First-principles data

| formula | space group | case | theory | residual resistivity ρ0 [μΩ-cm] | ratio of residual resistivity ρ0 to defect content [μΩ cm per % of sites] |
|---|---|---|---|---|---|
| copper dialuminide | I4/mcm | Pd randomly substituted for Cu, 11.9 defects per 100 lattice sites, i.e. 36% of the Cu sublattice, static lattice, directionally averaged | LDA + Kubo-Greenwood on PBEsol geometries | 9.0 | 0.76 |
| rhodium | Fm-3m | Ta randomly substituted for Rh, concentration of 12.0 per 100 host sites, no thermal vibrations, isotropic average | PBEsol + Kubo-Greenwood | 34.4 | 2.9 |
| aluminum | Fm-3m | Pd randomly substituted for Al, concentration of 12.0 per 100 host sites, no thermal vibrations, isotropic average | r²SCAN + Kubo-Greenwood on PBEsol geometries | 27.2 | 2.3 |